SrCu2F6 (C2/m)
functional: SevenNet-0 (machine-learned potential)
bulk modulus B: 41 GPa